Computed values

H/Si(111) at 1 ML coverage (one H atop each surface Si), band of the antisymmetric C-H stretch of CH3 bonded to C (6 modes per cell) at the reacting site after the step Si-H* + Hf(NEtMe)4 → Si-Hf(NEtMe)3* + HNEtMe, 1.2 nm² cell
functional: GGA-PBEsol
remark: the product may have lower forms
mean length of the stretching bonds: 1.103 Å

amorphous SiO2 with a surface OH density of 4.1 nm⁻², band of the symmetric C-H stretch of CH3 bonded to Si (3 modes per cell) at the reacting site after the step O-H* + SiMe3(OEt) → O-SiMe3* + EtOH, 1.5 nm² cell
functional: rev-vdW-DF2
remark: one small patch, and a learned potential made the glass; the product may have lower forms
mean length of the stretching bonds: 1.103 Å